Computed values

orthorhombic LaInO3 [Pnma], (100) surface / band alignment (HSE06, as a correction to r2SCAN+rVV10) (remark: about 0.4 eV more on a face of like energy) / electron injection barrier from CdTe at the most stable face (HSE06) 1.83 eV